First-principles data

compound & method & work function [eV] \\
\hline
bare Cu(111) & PBEsol on r²SCAN+rVV10 geometries & 4.9 \\